According to HSE, Li3InCo2O6 (C2/m) (remark: doubtful: it includes the strain energy of another functional's geometry) has an energy of mixing from LiCoO2 and LiInO2 in the R-3m structure of 55.72 meV/atom.